Simulation summary

With r2SCAN+SOC, we obtain for a neutral vacancy on the W sublattice (site 1 of 2) in ordered W0.5Mo0.5 [No. 129] (supercell of 32 atoms) an average DOS within approximately ±0.4 eV of the Fermi level of 0.494 states/eV per atom.
Calculations on LaPtSn [No. 157] with DFT-HSE06 yield an average DOS within approximately ±0.4 eV of the Fermi level of 0.245 states/eV per atom.
With DFT-PBEsol, we obtain for a neutral Y vacancy in Y2Ge2Bi [P4/mbm] (30-atom cell) an average DOS within approximately ±0.4 eV of the Fermi level of 0.467 states/eV per atom.
Calculations on copper [No. 225] with DFT-PBEsol yield an average DOS within approximately ±0.4 eV of the Fermi level of 0.293 states/eV per atom.
Calculations on vanadium disilicide [No. 153] with MS-PBEl yield an average DOS within approximately ±0.4 eV of the Fermi level of 0.445 states/eV per atom.
With DFT-PBEsol, we obtain for a Sc-on-Ti substitution (10-fold site) in Ti3Cu4 [No. 139] (1/15 substitution) an average DOS within approximately ±0.4 eV of the Fermi level of 0.581 states/eV per atom, a spin polarization near the Fermi level of 1.88 %, a M_tot per cell of 0.808 μB and a highest spin magnetic moment among all atomic sites of 0.158 μB.
Calculations on a Zn-on-Ir substitution in IrGe4 [No. 152] (1/6 substitution) with DFT-r2SCAN yield an average DOS within approximately ±0.4 eV of the Fermi level of 0.261 states/eV per atom.
Calculations on Pb substituting for Zr in Hf2ZrTiN4 [P4/mmm] (1 in 4) with MGGAC yield an average DOS within approximately ±0.4 eV of the Fermi level of 0.343 states/eV per atom.
With TPSS, we obtain for Ti4O5 [I4/m] an average DOS within approximately ±0.4 eV of the Fermi level of 0.485 states/eV per atom.
Calculations on a Ru-on-Fe substitution in SrFe2In3 [No. 63] (1/8 substitution) with DFT-r2SCAN (remark: not the ground state) yield an average DOS within approximately ±0.4 eV of the Fermi level of 0.540 states/eV per atom, a spin polarization near the Fermi level of -27.05 %, a M_tot per cell of 18.56 μB and a highest spin magnetic moment among all atomic sites of 2.902 μB.
Calculations on a Ca-on-Au substitution in auricupride (AuCu3) (1/8 substitution) with DFT-PBEsol yield an average DOS within approximately ±0.4 eV of the Fermi level of 0.308 states/eV per atom.
With OFR2, we obtain for a Mo-on-Cu substitution (site 1 of 2) in Cu3SbSe4 [No. 121] (6.67% Mo-doped) an average DOS within approximately ±0.4 eV of the Fermi level of 0.412 states/eV per atom.
With r2SCAN+D3(BJ)-ATM+SOC, we obtain for Ba4Ag3Ga [No. 25] an average DOS within approximately ±0.4 eV of the Fermi level of 0.781 states/eV per atom.
With r2SCAN+rVV10, we obtain for Hf2ZrCN2 [No. 12] an average DOS within approximately ±0.4 eV of the Fermi level of 0.246 states/eV per atom.
With HISS, we obtain for ordered Hf0.5Ti1.5Cu [No. 99] an average DOS within approximately ±0.4 eV of the Fermi level of 0.381 states/eV per atom.
With DFT-PBEsol, we obtain for a Zr-on-Ti substitution in TiNb3 [No. 123] (1/8 substitution) an average DOS within approximately ±0.4 eV of the Fermi level of 1.514 states/eV per atom.
Calculations on a Co-on-Ir substitution in Sc2Ir [No. 227] (1/8 substitution) with AM05 yield an average DOS within approximately ±0.4 eV of the Fermi level of 0.841 states/eV per atom.
With DFT-PBEsol, we obtain for a neutral Sr vacancy (15-fold site) in Sr3Ga3Al2 [P21/m] (32-atom cell) an average DOS within approximately ±0.4 eV of the Fermi level of 0.446 states/eV per atom.
With DFT-r2SCAN, we obtain for Ba2RhCu2 [No. 166] an average DOS within approximately ±0.4 eV of the Fermi level of 0.761 states/eV per atom.
Calculations on a neutral Sc-on-Ga antisite (site 2 of 3) in Sc6InGa5 [Immm] (24-atom cell) with N12 yield an average DOS within approximately ±0.4 eV of the Fermi level of 0.792 states/eV per atom.
Calculations on ScMo3Fe8 [P3m1] with DFT-PBEsol (remark: doubtful) yield an average DOS within approximately ±0.4 eV of the Fermi level of 1.283 states/eV per atom, a spin polarization near the Fermi level of 1.80 % and a highest spin magnetic moment among all atomic sites of 1.156 μB.
With DFT-r2SCAN, we obtain for a Hf-on-Ti substitution (site 2 of 3) in Ti3TaAl2C2 [No. 156] (1/12 substitution) an average DOS within approximately ±0.4 eV of the Fermi level of 0.352 states/eV per atom.
Calculations on a Mo-on-Pd substitution (site 1 of 2) in D022 TaPd3 (1/27 substitution) with DFT-PBEsol yield an average DOS within approximately ±0.4 eV of the Fermi level of 0.477 states/eV per atom.
With r2SCAN+SOC, we obtain for SrCa2Pt8Pd [No. 12] an average DOS within approximately ±0.4 eV of the Fermi level of 0.588 states/eV per atom.
With DFT-HSE06, we obtain for YPdAl5 [P4/mmm] an average DOS within approximately ±0.4 eV of the Fermi level of 0.256 states/eV per atom.
Calculations on a neutral vacancy on the N sublattice (site 1 of 4) in ordered Hf0.875Zr0.125N [No. 2] (supercell of 32 atoms) with HSE03 yield an average DOS within approximately ±0.4 eV of the Fermi level of 0.276 states/eV per atom.
With vdW-DF2, we obtain for Pd substituting for Co (next to 4 Co and 8 Ni) in WCo3Ni4 [I4/mmm] (1 in 12) an average DOS within approximately ±0.4 eV of the Fermi level of 1.162 states/eV per atom, a spin polarization near the Fermi level of -29.38 %, a M_tot per cell of 14.69 μB and a highest spin magnetic moment among all atomic sites of 1.623 μB.
Calculations on a Sn-on-Ga substitution in Ti2MnIr2CuGa2 [No. 115] (1/8 substitution) with DFT-PBEsol yield an average DOS within approximately ±0.4 eV of the Fermi level of 0.374 states/eV per atom.
Calculations on a neutral C vacancy (site 2 of 6) in WMoSi4C6 [P3m1] (48-atom cell) with DFT-r2SCAN yield an average DOS within approximately ±0.4 eV of the Fermi level of 0.311 states/eV per atom.
With DFT-HSE06, we obtain for a Pd-on-Rh substitution in Mg5RhAg [No. 123] (1/4 substitution) an average DOS within approximately ±0.4 eV of the Fermi level of 0.358 states/eV per atom.
With DFT-r2SCAN, we obtain for a Si-on-C substitution in HfTaCN [No. 156] (1/9 substitution) an average DOS within approximately ±0.4 eV of the Fermi level of 0.206 states/eV per atom.
With DFT-r2SCAN, we obtain for Li2ScMnSe4 [No. 10] an average DOS within approximately ±0.4 eV of the Fermi level of 0.225 states/eV per atom, a spin polarization near the Fermi level of 93.00 % and a highest spin magnetic moment among all atomic sites of 4.090 μB.